crystal  space group  case  functional  VBM depth below vacuum [eV]
Bi2OS2  C2/m  sheet, 2 layers  r²SCAN+D3(BJ)  5.38